Calculated properties

| compound | system | theory | remark | result |
|---|---|---|---|---|
| bare TiN(100) surface | surface Ti atom (bonded to 5 N, and to O of the adsorbate; 0.1 Å above the adsorbate-free surface's top heavy atom) beside reacted SOCl2 (split into OS (on Ti) and 2 × Cl (on Ti)), adsorbate coverage of 0.86 per nm² | r²SCAN ΔSCF on r²SCAN+rVV10 geometries | its lab check passed, but had no case like this; other products may be lower | Ti 2p3/2 BE shift from the substrate signal 0.65 eV; initial-state contribution to the substrate-referenced titanium 2p3/2 binding-energy shift 0.48 eV; Ti 2p3/2 XPS shift due to final-state effects, measured from the substrate's own peak 0.17 eV |
| bare anatase TiO2(101) | surface Ti atom (bonded to 5 O, and to O of the adsorbate; 0.9 Å below the adsorbate-free surface's top heavy atom; one of 2 alike) beside intact adsorbed W(CO)6, coverage 0.86 per nm² | r²SCAN ΔSCF on r²SCAN+rVV10 geometries | its lab check passed, but had no case like this; less sure, as electrons probably drifted into a level that the hole pulls down; less sure for a transition metal in a compound | Ti 2p3/2 BE shift from the substrate signal -0.13 eV; Ti 2p3/2 XPS shift due to final-state effects, measured from the substrate's own peak 0.19 eV |
| bare C54-TiSi2(001) | surface Ti atom (bonded to 8 Si, and to C of the adsorbate; 0.1 Å below the adsorbate-free surface's top heavy atom; one of 2 alike) beside intact adsorbed CF, coverage 0.64 per nm² | PBEsol ΔSCF on r²SCAN+rVV10 geometries | its lab check passed, but had no case like this; the thin slab distorts; the surface is metastable, as it has a lower form; at best metastable, as a reacted form is lower | Ti 2p3/2 BE shift from the substrate signal 0.40 eV |